Simulation summary

C2H14F4O5TeZr (P-1) by rVV10 (remark: without LO-TO splitting) -> top zone-centre optical mode 3466 cm-1
tetragonal UFe4C4 (I4/m) by PBEsol (remark: doubtful) -> net spin moment 0.4 μ_B/atom
tetragonal Ti4CoCu8Al3 (P4/mmm), P = 8 GPa by r²SCAN -> net spin moment 0.3 μ_B/atom
cubic SrHfO3, optimization started from an orthorhombic Pmmm cell by PBEsol -> ΔE_f -3.5 eV per atom [lab value: SrHfO3 (monoclinic): formation enthalpy -1783.6 kJ/mol, or -3.6972 eV/atom (298 K)]
Ce2GaAl4Si (Amm2) by PBEsol -> N(E) within ~0.2 eV of E_F 1.419 states/eV per atom, Hill-averaged shear modulus G_H 51.61 GPa, isotropic Young's modulus in the Voigt–Reuss–Hill (VRH) scheme 127.8 GPa, ν_VRH 0.238, polycrystalline longitudinal elastic wave velocity v_l 5.361 km/s, transverse sound velocity v_t of the polycrystalline aggregate 3.143 km/s
Nb3Hf2Ta3C8 (P2/m) by PBEsol -> average volume per atom 11 Å^3/atom
trigonal Hf4SnS6Se4 (P3m1), P = 0.5 GPa by B1WC -> calculated direct band gap 2.190 eV
cubic CO2 (Pa-3) by DD-RSH-CAM -> calculated direct band gap 12.68 eV